Calculated properties

[DD-PBE0 on HSE06 geometries] monoclinic O2Zr (space group P21/c, monoclinic), zirconium-site germanium paired with zirconium-site niobium, charge -2, spin 1/2, about C1 symmetry: summed spin population Σρ(Ge) = 0.00 electrons, summed spin population Σρ(Nb) = 0.75 electrons, summed spin population Σρ(O) = 0.20 electrons, summed spin population Σρ(Zr) = 0.06 electrons
[PBE0-D3(BJ) on r²SCAN+rVV10 geometries] hydrogenated amorphous silicon (a-Si:H) containing 10% hydrogen (H12Si108 supercell), reaction Si-Si + HBr → Si-Br + H-Si of one molecule with one Si-Si bond, at one 2.33 Å bond picked for a low transition state, with the attacked Si bonded to 4 Si, and the leaving Si to 4 Si at angles of 89°, 111° and 134° to the bond (remark: barely checked against measurements; a learned potential made the glass; other bonds change too; probably about 0.2 eV too low, to judge by coupled cluster on molecules; the attacked bond doesn't fully break): transition-state energy above the molecule's lowest state beside the bond = 0.41 eV
[HSE06-D3(BJ)] α-cristobalite SiO2(101) with 4.9 single silanols per nm², band of the Hf-O stretch of OH bonded to Hf and O (mixed with the skeletal bend at O bonded to Hf and O; one mode per cell) at the reacting site after the step O-HfCl3* + H2O2 → O-HfCl2(OOH)* + HCl (earlier: HfCl4 binds at O-H and loses Cl as HCl), 1.6 nm² cell (remark: such values missed their lab check in r2SCAN+rVV10; the product may have lower forms; less sure, as it couples to atoms that were held): harm. freq. = 312 cm^-1
[LAK on r²SCAN geometries] amorphous Ga-Zn oxide (Ga:Zn = 2:1), O atom (bonded to 1 Ga and 2 Zn; 2.99 Å from the defect) at an O vacancy holding one H (charge +1; as H on metal; the missing O was bonded to 2 Ga and 1 Zn; nearest metals Ga at 1.7 Å, Zn at 1.8 Å, Ga at 3.0 Å, Zn at 3.3 Å and Ga at 3.5 Å) (remark: such values missed their lab check; a learned potential made the glass): oxygen-17 quadrupolar coupling C_Q = 4.86 MHz
[PBEsol on HSE06 geometries] MgO (space group Fm-3m, cubic), oxygen-site sulfur, charge +3, spin 1/2, about C1 symmetry, nucleus: S with 1 O at 1.69 Å and 6 Mg at 2.20 to 2.74 Å, part of the defect and with the most spin (remark: this charge is never the stable one): spin-up minus spin-down electron count in the atom's Voronoi cell = 0.319 electrons
[RPBE + harmonic transition-state theory on rescaled rev-vdW-DF2 geometries and vibrations] inward diffusion of O at the TiN(100) surface, the most weakly bound atom of an adsorbed layer of 5.6 O atoms/nm² (4 per cell), with the others left on the surface, from its most stable site on the surface to that up to 2.15 Å deep (remark: not checked against measurements; metastable, as a structure with a displaced host atom lies lower; a lower route may have been missed): log10 of the rate coefficient in 1/s at 200 °C = -16.5, log10 of the rate coefficient in 1/s at 300 °C = -11.5, log10 of the rate coefficient in 1/s at 400 °C = -8.0
[HSE06 hybrid DFT] Si2N2O (space group Cmc21), B on Si's site next to F on O's site, charge -1, spin 1/2, about C1 symmetry, nucleus: Si with 1 O at 1.63 Å and 3 N at 1.69 to 1.75 Å, 3.26 Å from the atom with the most spin (remark: this charge is never the stable one; the isotropic part lacks core polarization): ²⁹Si a_iso = -58.3 MHz, ²⁹Si anisotropic hyperfine parameter b (with A∥ = a + 2b) = -3.83 MHz
[HSE06 hybrid DFT] β-Ga2O3, gallium-site beryllium paired with gallium-site germanium, in its lowest form at each charge (remark: not checked against measurements): lowest principal value of the force dipole tensor at defect charge q = 0 (positive when it dilates the crystal) = -11.8 eV, intermediate principal elastic dipole component, charge 0 (sign convention: positive = expansive) = -11.2 eV, largest principal value of the elastic dipole tensor in charge state 0 (positive for lattice expansion) = -7.9 eV